hexagonal ZrCr6Ge6 in No. 191, neutral germanium vacancy (VGe) (site 1 of 3), supercell size: 39 atoms by GGA-PBEsol -> near-Fermi-level density of states (DOS, window half-width ≈ 0.4 eV) 0.825 states/eV per atom
trigonal Ba2SrFe2SnO9 in No. 164 by HSE (remark: doubtful: the cell and its end members may not have kept one structure) -> excess enthalpy over a mechanical mixture of P-3m1 Sr3Fe2SnO9 and P-3m1 Ba3Fe2SnO9 1.695 meV/atom
orthorhombic BaYNO(100) slab in No. 29, 10.7-Å-thick slab by HISS -> ionization potential (IP) 3.34 eV
orthorhombic Hf3Ti2NbCoSb2 in No. 38 by r²SCAN -> bulk modulus B 139 GPa
tetragonal Pd8Zn2P in No. 123, neutral phosphorus vacancy (VP), 44-atom simulation cell, with respect to the elemental phases by GGA-PBEsol -> defect formation energy 3.80 eV
monoclinic Sn3Ge3Si2 in No. 6 by r2SCAN+SOC -> near-Fermi-level density of states (DOS, window half-width ≈ 0.4 eV) 0.043 states/eV per atom
monoclinic K2VBr6(001) slab in No. 12, 11.8-Å-thick slab by HISS -> largest local spin magnetic moment μ_spin 1.080 μB
Mg3AuAg2 in P4/mmm, (101) surface, 9.3 Å film by GGA-PBEsol -> near-Fermi-level density of states (DOS, window half-width ≈ 0.2 eV) 0.361 states/eV per atom
monoclinic Co5Pd2(100) slab in No. 12, 8.4-Å-thick slab by HSE (remark: doubtful: the cells may be in different spin or electronic states, so their differences needn't come from the stated change) -> magnetization M 1.55 Bohr magnetons per atom
cubic Hf3N4, substitutional sodium impurity at the hafnium site (NaHf), sublattice concentration 1/12 by r²SCAN -> unit cell dimension a 6.729 Å, mean dopant–neighbour distance over the 8 closest atoms 2.599 Å, lattice volume change on a per-atom basis 1.016 %
monoclinic Sc6GeTe3S2 in No. 5 by r²SCAN -> crystallographic density D_x 4.932 g/cc, average nearest-neighbor distance 2.674 Å, unit cell dimension a 6.893 Å, cell parameter along the b axis 11.97 Å, unit-cell edge length c 6.854 Å, lattice angle β of the conventional cell 110.0 °
monoclinic La2W3O12 in No. 15 by PET-OMAD-S (machine-learned potential) -> mean atomic volume 15.4 Å^3/atom
rhombohedral Ba2PtPdGa6 in No. 166, substitutional mercury impurity at the gallium site (HgGa), sublattice concentration 1/18 by r²SCAN -> ΔE_sub 0.39 eV
HfZrSnN in P-6m2, neutral Sn-on-Zr antisite, 32-atom cell by r²SCAN -> average displacement of first-nearest-neighbor atoms away from the defect site 0.282 Å, displacement d_max of the most displaced host atom 0.284 Å
monoclinic CdGa4P4S in No. 8, substitutional titanium impurity at the gallium site (TiGa) (site 2 of 4), sublattice concentration 1/12 by HSE -> calculated energy of the lowest unoccupied state relative to the highest occupied state 1.492 eV, net magnetic moment of the simulation cell (spin only) 1 μB, largest local spin magnetic moment μ_spin 0.826 μB
trigonal In5GaP2As4 in No. 156, neutral arsenic vacancy (VAs) (site 2 of 4), 48-atom simulation cell, with respect to the elemental phases by PET-OMat-S (machine-learned potential) -> defect formation energy 2.16 eV
CdClI, substitutional bromine impurity at the chlorine site (BrCl) in a sheet, sublattice concentration 1/12 by HSE -> ΔE_sub 0.26 eV
RuNi in P3m1 by HSE -> near-Fermi-level density of states (DOS, window half-width ≈ 0.4 eV) 0.704 states/eV per atom
trigonal Cd2HgSeTe2 in No. 156 by r²SCAN -> unit cell dimension a 4.544 Å, unit-cell edge length c 22.25 Å
rhombohedral InGaSSe in No. 160, substitutional cobalt impurity at the indium site (CoIn) (next to 1 Ga and 3 S), Co doping level: 12.5% by GW (G₀W₀@r2SCAN) -> calculated widest gap in the density of states around E_F 0.929 eV, calculated energy of the lowest unoccupied state relative to the highest occupied state 0.380 eV
orthorhombic Zn3SSeTe in No. 44 by MACE-MPA-0 (machine-learned potential) -> mean atomic volume 24.4 Å^3/atom
tetragonal ZrTi2TaGe2 in No. 99, substitutional manganese impurity at the titanium site (MnTi), sublattice concentration 1/8 by GGA-PBEsol -> near-Fermi-level density of states (DOS, window half-width ≈ 0.4 eV) 0.611 states/eV per atom, spin polarization near E_F -0.04 %, net magnetic moment of the simulation cell (spin only) 0.473 μB, largest local spin magnetic moment μ_spin 0.281 μB
triclinic Ga2AsSb in No. 1, neutral antimony vacancy (VSb) (site 1 of 4), 48-atom simulation cell, with respect to the elemental phases by r2SCAN+D3(BJ) (remark: doubtful: it includes the strain energy of another functional's geometry) -> defect formation energy 3.03 eV
monoclinic Cd5S2Se3 in No. 8, neutral selenium vacancy (VSe) (site 2 of 3), 30-atom simulation cell, with respect to the elemental phases by LDA -> defect formation energy 2.52 eV